Calculated properties

C15 TiCr2
functional: PBEsol+DMFT
largest persistent d-electron local moment in the paramagnet: 0.102 μ_B
max. instantaneous d moment: 1.992 μ_B
quasiparticle mass renormalization: 1.225

Y5B (yttrium boride) (R-3m, #166)
functional: MACE-MPA-0 (machine-learned potential)
average volume per atom: 28.7 Å³ per atom

SrCoPdGa (Pmm2), 1 + 1 superlattice
functional: rMS-RPBEl
net spin moment: 0.32 Bohr magnetons per atom

Ti2MoCu intermetallic (P4/mmm, #123)
functional: BEEF-vdW
average volume per atom: 15.4 Å³ per atom